DFT results

crystal; symmetry; system; theory; remark; result
(001) ZnCoRhO₄ surface; No. 74; no spin; DFT (r2SCAN); may be polar; surface energy per unit area 1.99 J/m²
gallium arsenate (GaAsO₄); No. 14; (010) facet; DFT (r2SCAN); -; surface energy per unit area 0.96 J/m²
ZnGa₂GeN₄; No. 82; -; DD-r2SCANH with spin-orbit coupling; -; minimum direct energy gap less the fundamental gap with the dielectric-dependent hybrid DD-r²SCANH 0.00 eV
gallium(III) telluride (Ga₂Te₃); No. 9; temperature: 600, bands: hse06, carriers: holes, doping: 19; strained cells' levels (r2SCAN, without spin-orbit coupling); -; deformation potential constant for holes 2.5 eV
Pr₃YN₄; No. 217; -; DFT (r2SCAN); -; "elastic shear modulus 101 GPa; E 247 GPa"
LaMnTe₄; No. 129; -; r2SCAN+rVV10, for the best-conducting or the mean polarisation; -; energy ħω_pl of the lowest plasma resonance (highest-conductivity or mean polarisation) 2.06 eV
Mg2Zn5Al2O14H14Br4Cl2F4; P-1; gap: HSE06, wavelength: 589, thickness: 500; r2SCAN with spin-orbit coupling, by independent particles and with the shift to HSE06's gap, where absorption reaches 1 per μm; by direct transitions alone, 0.20 eV above the indirect gap; threshold energy hν for an absorption coefficient of 1 per μm including the spin-orbit interaction 3.15 eV
InN; P42/mnm; -; Meep, on r2SCAN with the gap of HSE06; -; "wire grid polarizer contrast ratio at 193 nm 31.8 dB; 193 nm transmittance as a wire-grid polarizer 29 %"